Ba2AgMg4Al3 in P-4m2 by DFT-PBEsol -> average DOS within approximately ±0.2 eV of the Fermi level 0.626 states/eV per atom